Computed values

Crystal; System; Functional; Remark; Result
the reaction AlH(CH3)* → AlH* + CH3* on Al/Cu-terminated θ-CuAl2(101); -; rev-vdW-DF2; this method puts whole depositions too far uphill; reaction energy E_rxn, non-interacting separate adsorbates 0.24 eV
reaction Al(CH3CH(CH2)CH3)2(EtCp)* → Al(CH3CH(CH2)CH3)(EtCp)* + CH3CH(CH2)CH3* on Al/Ru-terminated RuAl(110); -; optB88-vdW//rev-vdW-DF2; "this method puts whole depositions too far uphill; an adsorbate's ring lies on the surface, and has nearly left its metal"; reaction energy E_rxn, non-interacting separate adsorbates -0.16 eV
Ti(0001) with 0.8×10¹⁴ Br/cm² on its terrace; etch step *TiBr + *Br → TiBr2(g) (the Ti is an adatom, and takes Br from the terrace), A = 1.19 nm² per surface cell; rev-vdW-DF2//r2SCAN+rVV10; "not checked against measurements; its electronic state is in doubt; r2SCAN+rVV10's magnetism here may be an artefact"; reaction energy with the product kept adsorbed in its lowest-energy geometry found -0.02 eV
reaction Ta(N(CH3)2)2* → Ta(N(CH3)2)* + N(CH3)2* on Al-terminated Al3Ta(110) precovered with 17.2 Al per nm²; lateral cell area: 1.4 nm²; r2SCAN+rVV10//rev-vdW-DF2; "this method puts whole depositions too far uphill; the surface itself rearranges; an adsorbed state may be short-lived"; reaction energy E_rxn, non-interacting separate adsorbates -0.22 eV
five-coordinate site of α-AlF3(01-12); "ligand transfer F* + BCl3 → Cl* + BFCl2, which hands Cl to a top Al atom (originally bonded to 5 F; already with 2 Cl in place of as many F), A = 1.92 nm² per surface cell"; RPBE//r2SCAN+rVV10; "not checked against measurements; other bonds change too; the ligand ends on another atom"; net reaction energy including product desorption, relative to the separated reactants -0.34 eV
surface reaction HCOOH_ads → HCO_ads + OH_ads on Ir(211) with a F precoverage of 12.8 × 10¹⁴ atoms/cm²; lateral cell area: 1.09 nm²; r2SCAN+rVV10//rev-vdW-DF2; "not checked against measurements; the layer rearranges into a higher form than its reference, and a lower one may exist"; reaction energy E_rxn, non-interacting separate adsorbates 0.52 eV
hydroxylated bixbyite Y2O3(111), with 3.1 bridging OH per nm²; etch step HBr(g) → Br (on 1 Y) + H (on 1 O) (HBr splitting its H-Br bond, starting over Y and O), 1.94 nm² cell; RPBE//r2SCAN+rVV10; not checked against measurements; reaction energy relative to the separated reactants -1.73 eV
decomposition of SiHF* into SiH* and F* over Ni/Si-terminated NiSi(010) (lattice constants ordered b < a < c); -; optB88-vdW//rev-vdW-DF2; not checked against measurements; reaction energy E_rxn, non-interacting separate adsorbates -0.19 eV
the reaction SiH2I2* → SiH2I* + I* on Si-terminated tetragonal MoSi2(112) precovered with 4.0 N(CH3)2 per nm²; 1.24 nm² cell; RPBE//rev-vdW-DF2; not checked against measurements; reaction energy E_rxn, non-interacting separate adsorbates 0.36 eV
otherwise H-terminated C(111) diamond surface; "reaction BH2* → BH* + H* (decomposition of an adsorbed fragment; the group's H moves to a surface C atom that is two bonds from its site) at two neighbouring top atoms (C-BH2 and bare C), lateral cell size 0.88 nm²"; HSE06-D3(BJ)//r2SCAN+rVV10 with a ωB97M-V cluster correction; not checked against measurements; ΔE_r 0.11 eV
the reaction CH3CH2OH* → CH3CHOH* + H* on Ru(0001) precovered with 2.5 acac per nm²; 1.59 nm² cell, acac: acetylacetonate; rev-vdW-DF2; not checked against measurements; reaction energy E_rxn, non-interacting separate adsorbates 0.07 eV
the reaction Rh(CO)2* → Rh(CO)* + CO* on Rh(100); -; RPBE//rev-vdW-DF2; this method puts whole depositions too far uphill; reaction energy E_rxn, non-interacting separate adsorbates 0.23 eV
a-Al2O3 surface at a coverage of 7.2 F nm⁻²; etch step *AlF2 + *O + HF(g) + HF(g) → *AlF2-F + *O-H + HF(g) (HF splitting its H-F bond over AlF2 and O, with a second HF as the proton's relay), initial bond lengths of the site's one Al: Al–F 1.65 and 1.72 Å, Al–O 1.79 and 1.82 Å, 1.11 nm² surface cell; r2SCAN+rVV10; "not checked against measurements; one patch of a glass that a learned potential made; one site of one small amorphous model; other bonds change too; the surface is metastable, as it has a lower form"; ΔE_rxn (separated reactants → separated products, best site found) -2.09 eV
clean (10-10) surface of AlN; reaction ZnEt2 → ZnEt* + Et* (dissociative adsorption), lateral cell area of 0.93 nm²; ωB97M-V//r2SCAN+rVV10; not checked against measurements; reaction energy from separated reactants to product -2.89 eV
dissociation of MoP(PF3)* into MoP* and PF3* on Mo/N-terminated β-Mo2N(001); -; rev-vdW-DF2; this method puts whole depositions too far uphill; reaction energy E_rxn, non-interacting separate adsorbates 0.35 eV
Br-covered Ge(111) with one adatom bound to each topmost Ge; etch step (*Ge)3GeBr + Br2(g) → (*Ge)2GeBr2 + *GeBr (Br2 breaking the Ge-Ge back bond), 1.25 nm² slab model; r2SCAN+rVV10; "not checked against measurements; other bonds change too"; product energy relative to the separated reactants 0.44 eV